Simulation summary

We ran r2SCAN+rVV10 on the band of the torsion of OH bonded to Si (mixed with the Si-O stretch of OH bonded to Hf and Si; one mode per cell) at the reacting site after the step O-Hf(OMe)3* → O-HfH(OMe)2* + H2C=O (earlier: Hf(OMe)4 monomer binds at O-H and loses OMe as MeOH) on α-cristobalite SiO$_2$(101) surface with 4.9 single silanol groups per nm² (1.6 nm² cell) (remark: not checked against measurements; the product may have lower forms) and found that its infrared intensity (per cell, field normal to the surface) is 0.9 km/mol. When the band of the antisymmetric Ru-C stretch of CH bonded to two C and Ru (2 modes per cell) at the reacting site after the step RuCp2 → Ru(C5H5)* + C5H5* on bare copper (111) substrate (0.9 nm² cell) is calculated with rev-vdW-DF2 (remark: not checked against measurements; the product may have lower forms), the infrared intensity (per cell, field normal to the surface) is 0.1 km/mol. We ran GGA-PBEsol on the band of the C-H stretch of CH2 bonded to two C (the higher in wavenumber of 2 such; one mode per cell) at the reacting site after the step Ru(chd)(CO)3 → Ru(chd)(CO)2* + CO (chd = 1,3-cyclohexadiene) on hydroxyl-terminated α-Al$_2$O$_3$(0001) (15.3 μ-OH/nm²) (1.4 nm² cell) (remark: not checked against measurements; the product may have lower forms) and found that its infrared intensity (per cell, field normal to the surface) is 0.9 km/mol. We ran GGA-PBEsol on the band of the symmetric Si-C stretch of CH3 bonded to Si (mixed with the Al-N stretch of NH bonded to Al and Si; Si-N stretch of NH bonded to Al and Si; the lower in wavenumber of 2 such; one mode per cell) at the reacting site after the step N-H* + SiMe3(NMe2) → N-SiMe3* + HNMe2 on AlN(10$\bar{1}$0) with NH$_2$ and H coadsorbed one per site on all first-layer Al and N atoms respectively (0.9 nm² cell) (remark: not checked against measurements; the product may have lower forms; less sure, as it couples to atoms that were held; rough, from few k-points) and found that its infrared intensity (per cell, summed over both in-plane directions) is 84 km/mol. We ran r2SCAN+rVV10 on the band of the O-H stretch of OH bonded to two Zr (one mode per cell) at the reacting site after the step O-H* + HfCl4 → O-HfCl3* + HCl on OH-terminated monoclinic ZrO$_2$(001) (7.5 bridging OH nm⁻²) (1.1 nm² cell) (remark: not checked against measurements; the product may have lower forms) and found that its infrared intensity (per cell, field normal to the surface) is 24 km/mol. When the band of the Ge-B stretch of BH2 bonded to two Ge (the lower in wavenumber of 2 such; one mode per cell) at the reacting site after the step BH3(g) + H* → BH2* + H2(g) (at a surface Ge atom next to Ge) on H-terminated Si(001)-(2×1) (2.4 nm² cell) is calculated with GGA-PBEsol (remark: not checked against measurements; the product may have lower forms; rough, from few k-points), the infrared intensity (per cell, summed over both in-plane directions) is 38 km/mol. We ran r2SCAN+rVV10 on the band of the antisymmetric C-H stretch of CH3 bonded to three Ru (4 modes per cell) at the reacting site before the step AlMe2* → AlMe* + Me* (earlier: AlMe3 monomer dissociates at its bond to Me) on bare ruthenium (0001) substrate (1.0 nm² cell) (remark: not checked against measurements; one Me had left the Al atom beforehand, which the equation doesn't show; other bonds also changed, which the equation doesn't show) and found that its infrared intensity (per cell, field normal to the surface) is 0.1 km/mol. When the band of the bend of CH bonded to two C (the 6th highest in wavenumber of 9 such; one mode per cell) at the reacting site after the step N-H* + SiPh(OMe)3 → N-SiPh(OMe)2* + MeOH on β-phase Si$_3$N$_4$ (0001) surface with areal densities of 6.0 NH$_2$/nm² and 6.0 NH/nm² (1.5 nm² cell) is calculated with r2SCAN+rVV10 (remark: not checked against measurements; the product may have lower forms), the infrared intensity (per cell, field normal to the surface) is 0.2 km/mol. We ran GGA-PBEsol on the band of the skeletal bend at CH bonded to two C and two Mo (the lower in wavenumber of 2 such; 2 modes per cell) at the reacting site before the step C5H5* + H* → CpH (earlier: CpH dissociates at a bond to H) on bare molybdenum (110) substrate (1.1 nm² cell) (remark: not checked against measurements) and found that its infrared intensity (per cell, field normal to the surface) is 0.0 km/mol. We ran GGA-PBEsol on the band of the Hf-O stretch of OH bonded to two Hf (mixed with the antisymmetric W-F stretch of F bonded to Hf and W; antisymmetric Hf-O stretch of O bonded to three Hf and W; the lower in wavenumber of 2 such; one mode per cell) at the reacting site after the step O-H* + WF6 → O-WF5* + HF on hydroxyl-terminated monoclinic HfO$_2$($\bar{1}$11) with 2.3 terminal and 2.3 bridged OH per nm² (1.3 nm² cell) (remark: not checked against measurements; other bonds also changed, which the equation doesn't show; the product may have lower forms; less sure, as it couples to atoms that were held) and found that its infrared intensity (per cell, field normal to the surface) is 0.3 km/mol. When the band of the Si-O stretch of O bonded to Ga and Si (one mode per cell) at the reacting site after the step O-H* + Si2Cl6 → O-Si(SiCl3)Cl2* + HCl (SiCl3 = trichlorosilyl) on a-InGaZnO$_4$ terminated by OH at an areal density of 6.9 nm⁻² (1.2 nm² cell) is calculated with GGA-PBEsol (remark: not checked against measurements; one small patch, and a learned potential made the glass; the product may have lower forms), the infrared intensity (per cell, field normal to the surface) is 69 km/mol. We ran GGA-PBEsol on the band of the antisymmetric Ga-N stretch of N bonded to three Ga and Hf (mixed with the skeletal bend at Ga bonded to four N; the 3rd highest in wavenumber of 3 such; 3 modes per cell) at the reacting site after the step Hf(NMe2)4 → Hf(NMe2)3* + NMe2* on GaN(10$\bar{1}$0) (bare) (1.0 nm² cell) (remark: not checked against measurements; the product may have lower forms) and found that its infrared intensity (per cell, field normal to the surface) is 4.2 km/mol. We ran GGA-PBEsol on the band of the C-H stretch of CH bonded to two C and Pt (2 modes per cell) at the reacting site after the step Pt(MeCp)Me3 → Pt(MeCp)Me2* + Me* on bare Ir(111) (1.0 nm² cell) (remark: not checked against measurements; other bonds also changed, which the equation doesn't show; the product may have lower forms) and found that its infrared intensity (per cell, field normal to the surface) is 1.2 km/mol. When the band of the Ge-O stretch of O bonded to Ge and Mo (one mode per cell) at the reacting site before the step MoO2Cl* → MoO2* + Cl* (earlier: MoO2Cl2 dissociates at its bond to Cl) on unpassivated Ge(100) reconstructed into asymmetric dimers with p(2×2) periodicity (1.3 nm² cell) is calculated with GGA-PBEsol (remark: not checked against measurements; rough, from few k-points), the infrared intensity (per cell, summed over both in-plane directions) is 310 km/mol. We ran r2SCAN+rVV10 on the band of the bend of SiH bonded to Ge and two Si (2 modes per cell) at the reacting site after the step SiH4(g) → SiH3* + H* (at the two atoms of one dimer (bare Si and bare Si)) on clean Si0.75Ge0.25(001)-2×1 (2.4 nm² cell) (remark: not checked against measurements; the product may have lower forms) and found that its infrared intensity (per cell, field normal to the surface) is 0.3 km/mol. We ran r2SCAN+rVV10 on the band of the antisymmetric C-H stretch of CH3 bonded to C (2 modes per cell) at the reacting site after the step EtSH → SEt* + H* (EtSH dissociates at a bond to H) on bare tungsten (110) substrate (1.1 nm² cell) (remark: not checked against measurements; the product may have lower forms) and found that its infrared intensity (per cell, field normal to the surface) is 6.2 km/mol. When the band of the symmetric Hf-Cl stretch of Cl bonded to Hf (one mode per cell) at the reacting site after the step O-H* + HfCl4 → O-HfCl3* + HCl on Si$_{0.5}$Ge$_{0.5}$(100), dimers OH-terminated on Si and H-terminated on Ge, alternating sides along the row (1.2 nm² cell) is calculated with r2SCAN+rVV10 (remark: not checked against measurements; one random arrangement of the alloy; the product may have lower forms), the infrared intensity (per cell, field normal to the surface) is 2.4 km/mol.